According to DFT-r2SCAN, Au substituting for Zn (Au$_{Zn}$) (next to 4 Sc, 3 Zn and 4 Zr) in Sc$_{2}$Zr$_{3}$Zn$_{2}$ (R3m) (substituted fraction x = 1/8) has a substitution energy E$_{sub}$ of -0.75 eV.